First-principles data

compound; symmetry; system; theory; remark; result
GaRbH4; I-4m2, No. 119; [001], [110] shear strain component = +4.5%; r2SCAN; -; harmonic mean of the directional hole effective masses 0.975 mₑ
La3YO6; Cm; -1% biaxial strain in the (001) plane; PBEsol; -; calculated bandgap 3.8 eV
Co4GeSi; P-6m2, No. 187; -; r2SCAN; doubtful: it includes the strain energy of another functional's geometry; formation energy per atom 0.0 eV per atom
MgPbSeTe; P3m1, No. 156; P = 3 GPa; PBEsol; -; harmonic mean of the directional hole effective masses 0.407 mₑ